Zinc at the magnesium position in magnesium silicon nitride (R-3m) (sublattice concentration 1/7) was studied in DFT (r2SCAN), where its lattice parameter a equals 2.825 Å, its unit cell dimension c equals 14.58 Å, its average distance from the dopant site to its 6 nearest neighbors equals 2.164 Å and its relative change in mean atomic volume equals 0.350 %.
Within DFT (PBE), Sc2CN(110) surface (P4/mmm) (t_film = 11.5 Å) is found to have a mean density of states in a window of roughly ±0.2 eV centred on EF of 0.518 states/eV per atom.
GaVTe4 (P2/m) was studied in PBE+D3(BJ), where its mean density of states in a window of roughly ±0.4 eV centred on EF equals 0.588 states/eV per atom and its max. atomic spin moment ms equals 1.148 μB.
Within PBE+D3(BJ), the (11-20) surface of CdHgTe2 (R3m) (9.2 Å film) is found to have a valence band maximum below the vacuum level of 5.04 eV.